Simulation summary

crystal	symmetry	case	theory	result	lab value
orthorhombic GeS2	Ibam, No. 72	-	HSE06	calculated band-gap energy 3.25 eV	GeS2 (amorphous): optical gap 3.2 eV (298 K, approximate)
LaNiMn2N3	I4/mmm	-	r2SCAN	E_f -0.73 eV atom⁻¹	-
orthorhombic LaMgTiN3	Fddd, No. 70	-	r2SCAN	V/N 12.9 Å^3/atom	-
triclinic Mn2Al2O7	P-1, No. 2	-	r2SCAN	modulus of rigidity (G) 140 GPa; elastic modulus 351 GPa	-
monoclinic IrSiO4	C2, No. 5	-	r2SCAN	calculated band-gap energy 0.00 eV	-
monoclinic InBS3	C2/c, No. 15	-	r2SCAN+rVV10	E_f -0.59 eV atom⁻¹	-
orthorhombic Zn2AuSbO6	Ibca, No. 73	-	r2SCAN+rVV10	magnetic moment 0.00 μB per atom	-
YCu3Ge2	P4/nmm	-	r2SCAN	V/N 15.8 Å^3/atom	-
triclinic Co2B2O3Se3	P1, No. 1	-	r2SCAN+rVV10	mass density 4.94 g cm⁻³; ΔE vs. competing phases 67 meV/atom; cohesive energy per atom 5.32 eV atom⁻¹; density of states at the Fermi level 0.17 per eV per atom	-
hexagonal Nb2Mn3Si	P63/mmc, No. 194	double counting: fixed, bands: pbesol, kelvin: 600	PBEsol+DMFT at 600 K with a fixed double counting, paramagnetic	band gap of the paramagnetic state from DMFT 0.0 eV; DMFT mass enhancement 1/Z 2.35; electronic specific heat coefficient γ per formula unit from dynamical mean-field theory 69.9 mJ/(mol K²); largest long-time local moment (z component, paramagnetic DMFT) 1.16 μB; largest equal-time local moment ⟨m_z²⟩^(1/2) from dynamical mean-field theory (DMFT) 2.29 μB	-
monoclinic N3S3Cl3	P21/m, No. 11	-	HSE06+D3	magnetic moment 0.00 μB per atom	-
NaLiCuOF2	P21/m	-	r2SCAN	site magnetic moment (max.) 0.60 μB; spontaneous magnetization 0.00 T; energy gain of the FM state over the most stable alternative spin configuration -118 meV per magnetic atom	-